DFT results

PBE run on TaNbC2 in R-3m finished: atomic volume = 11.2 Å3/atom
PET-OMat-S (machine-learned potential) run on Pt3PdSi4 in Pm finished: atomic volume = 15.3 Å3/atom